Within r²SCAN, a F_{B} center in AlB2-type B2Mg (P6/mmm) (sublattice concentration 1/48) is found to have a lattice parameter a of 3.083 Å, a unit-cell parameter c of 3.538 Å and an atomic volume change ΔΩ/Ω_0 of 1.731 %.
Ca2In6Mg (P-3m1) was studied in PET-OMat-S (machine-learned potential), where its lowest optical phonon frequency at Γ (imaginary shown as negative) equals 30.21 cm^-1.